Calculated properties

PdSbSe (001) surface (P213), 6.3 Å thick film by GGA-PBE -> ionization potential 4.73 eV
WSiC2 (P63mc) by GGA-PBE -> lattice constant a 3.106 Å, lattice constant c 11.29 Å
RuNiGeSi (001) surface (P21), 14.1 Å thick film by GGA-PBE -> computed band gap 0.00 eV
thortveitite-type cadmium pyrovanadate (110) surface, 16.6 Å thick film by GGA-PBE -> mean distance to the nearest neighbour 1.817 Å, distance between the film's outermost nuclei 15.62 Å, shortest distance between two atoms 1.702 Å
zinc-blende titanium monocarbide (110) surface (F-43m), 11.6 Å thick film by LAK -> computed band gap 0.43 eV
Ga2AlAs2Sb (I-4m2) by PET-OMAD-S (machine-learned potential) -> bulk modulus 58 GPa
Bi2O2Se (I4/mmm), (101) surface, 11.2 Å film by GGA-PBE -> ionization potential 4.56 eV [measured: Bi2O2Se (I4/mmm): ionisation energy 5.1 eV (n-type, valence band level)]
BiPd (11-20) surface (P63/mmc), 8.5 Å thick film by GGA-PBEsol (remark: doubtful) -> density of states within about 0.2 eV of the Fermi level 0.571 states/eV per atom
NaLiMn2S4 (Pmm2), As dopant on a S site (As_S) (site 1 of 4), doped with 25% arsenic by GGA-PBE (remark: not the ground state) -> density of states within about 0.4 eV of the Fermi level 0.286 states/eV per atom, spin polarisation near the Fermi level 32.81 %, net spin moment of the cell 7.016 μB, largest spin moment on one atom 3.499 μB
Sc2F3Br3 (R3), freestanding sheet, number of layers: 3 by PBE0+D3(BJ) (remark: doubtful) -> electron affinity 2.05 eV
hcp nickel (10-10) surface, 6.5 Å thick film by GGA-PBE -> density of states within about 0.2 eV of the Fermi level 2.013 states/eV per atom, spin polarisation near the Fermi level -83.89 %, largest spin moment on one atom 0.719 μB
NbWS3Se (Pmm2), P dopant on a S site (P_S) (site 2 of 3), doped with 8.33% phosphorus by PBE+D3(BJ) -> lattice constant a 3.266 Å, lattice constant b 12.05 Å, lattice constant c 5.660 Å, mean distance from the doped site to its 3 nearest neighbours 2.438 Å, change in volume per atom -0.457 %
SiV2MoO10 (P-4), sheet, 2 layers by PBE+D3(BJ) -> mean distance to the nearest neighbour 1.676 Å, height between the outermost atoms 10.56 Å, mean spacing of the layers 4.577 Å
Hf2TiZrS8 (P2/m) by PBE+D3(BJ) -> hole mass (harmonic mean over directions) 0.555 m_e, energy of mixing from Hf3ZrS8 and Ti3ZrS8 in the P2/m structure 10.48 meV/atom
CoZnTe2 (11-20) surface (R3m), 6.2 Å thick film by GGA-PBEsol -> surface energy 0.38 J/m²
TaWTe4 (Cm), sheet, 1 layer by r²SCAN -> density of states within about 0.2 eV of the Fermi level 0.573 states/eV per atom